YNi2Sb2, (100)-cut slab, about 9 Å thick (on the ordered crystal's own axes) | HSEsol | density of states within about 0.2 eV of the Fermi level 0.364 states/eV per atom
Sc5Ag4Zn [P4/mmm, #123], (101) face, 13.2 Å film | DFT (PBEsol) | calculated band gap 0.00 eV
PtNi4Cu4 [I4/mmm, #139], (100) face, 3.8 Å film | PBEsol+SOC | surface energy 2.28 J/m²
Hf3Sc3Au8 [Amm2] | vdW-DF2 (remark: doubtful: it includes the strain energy of another functional's geometry) | formation energy -0.51 eV per atom
ZrRh2 [Pnma, #62], (100) face, 5.5 Å film | r2SCAN meta-GGA (remark: doubtful: it includes the strain energy of another functional's geometry) | surface energy 2.17 J/m²
Ru2Co3Ni2 [R3m] | DFT (PBEsol) | density of states within about 0.4 eV of the Fermi level 1.443 states/eV per atom | spin polarisation near the Fermi level -24.78 % | largest spin moment on one atom 1.413 μB
Ag2B2SSe3 [P1] | r2SCAN meta-GGA | median energy of the optical transitions 5.367 eV
RbAuTe [P63/mmc], K substituting for Rb, 1 in 8 | HSE06 hybrid DFT | calculated gap between filled and empty levels 0.048 eV
Na2NiO2 [Cmc21, #36], neutral nickel vacancy, 30-atom cell | HSE06 hybrid DFT (remark: doubtful) | calculated widest gap near the Fermi level 1.255 eV
BaPtBiO6 [P312], neutral O vacancy, 27-atom cell | r2SCAN meta-GGA | density of states within about 0.4 eV of the Fermi level 0.519 states/eV per atom
Rh [Fm-3m], Mo substituting for Rh, 1 in 27 | DFT (PBEsol) | substitution energy -1.26 eV
β-Ti3Au [Pm-3n], Hf substituting for Ti, 1 in 24 | r2SCAN meta-GGA | density of states within about 0.4 eV of the Fermi level 0.998 states/eV per atom
Pd2Au3CuSn6 [P-3m1, #164], (10-10) face, 3.6 Å film | DFT (PBEsol) | density of states within about 0.2 eV of the Fermi level 0.624 states/eV per atom
ordered InP0.75As0.25 [R3m, #160], (11-20) face, 8.4 Å film | PBEsol+D3(BJ) (remark: doubtful: it includes the strain energy of another functional's geometry) | surface energy 0.88 J/m²
SrLa2RuO6 [R-3], Cl substituting for O, 1 in 24 | DFT (PBEsol) (remark: doubtful) | calculated widest gap near the Fermi level 1.261 eV
Pd2B [Pnnm], (001) surface, 7.8 Å film | DFT (PBEsol) | work function 5.08 eV
Hf4GaSnN2 [P-6m2, #187] | WC | calculated band gap 0.00 eV
SrAgCu2Sb2 [P-3m1], (10-10) surface, 7.6 Å film | HISS | calculated band gap 0.00 eV
LaPdP [P63/mmc, #194], (11-20) face, 6.3 Å film | r2SCAN+SOC | ionization potential 3.47 eV
TiNbSi4 [F222, #22], (110) face, 8.3 Å film | DFT (PBEsol) | density of states within about 0.2 eV of the Fermi level 0.485 states/eV per atom
Fe8Co7Ni [I4/mmm, #139], neutral cobalt vacancy (site 4 of 4), 32-atom cell, from the pure elements | DFT (PBEsol) | formation energy 1.59 eV
AuCu3 [I4/mmm] | r2SCAN+SOC | density of states within about 0.4 eV of the Fermi level 0.287 states/eV per atom
Zr5Pb3Sb [P63/mcm], neutral Zr-on-Pb antisite, 36-atom cell | r2SCAN meta-GGA | density of states within about 0.4 eV of the Fermi level 0.569 states/eV per atom
ZrReS4 [C2/m], sheet, 2 layers | r2SCAN+rVV10 | cleavage energy 0.36 J/m²
Ru2NiGeSi2 [P4/mmm] | r2SCAN meta-GGA | lattice constant a 2.964 Å | lattice constant c 8.456 Å | density 8.710 g/cm³ | mean distance to the nearest neighbour 2.501 Å | shortest distance between two atoms 2.450 Å
CdZn3S2Se2 [Cm, #8], (010) face, 9.9 Å film | SOGGA | electron affinity 3.97 eV
Co5Pd2 [C2/m, #12], (100) face, 8.4 Å film | r2SCAN meta-GGA | mean distance to the nearest neighbour 2.439 Å | distance between the film's outermost nuclei 7.303 Å | shortest distance between two atoms 2.353 Å
Hf2MnB2 [P4/mbm, #127], (101) face, 4.4 Å film | r2SCAN meta-GGA | density of states within about 0.2 eV of the Fermi level 0.547 states/eV per atom
Au8AgIn2 [Immm, #71] | HSE06 hybrid DFT | calculated band gap 0.00 eV
Cs6OTe2 [P-3], Sb substituting for Te, 1 in 6 | DFT (PBEsol) (remark: doubtful) | net spin moment of the cell 0.999 μB
Mg2PdGa3 [P63/mmc, #194], cadmium at the gallium position, 1 in 18 | HSE06 hybrid DFT | density of states within about 0.4 eV of the Fermi level 0.237 states/eV per atom
HfZrC [P3m1, #156], neutral zirconium vacancy, 27-atom cell, from the pure elements | r2SCAN meta-GGA | formation energy 4.67 eV